Computed values

Crystal, System, Functional, Remark, "Negative of the energy of occupied level 9 relative to vacuum, counted from the highest, degenerate levels grouped [eV]", "Negative of the energy of occupied level 10 relative to vacuum, counted from the highest, degenerate levels grouped [eV]", "Negative of the energy of occupied level 11 relative to vacuum, counted from the highest, degenerate levels grouped [eV]"
gaseous SiFI3, name: fluorotriiodosilane, G0W0@ωB97X-D3(BJ)//ωB97X-D3(BJ), not checked against measurements, 21.6, 22.7, 37.6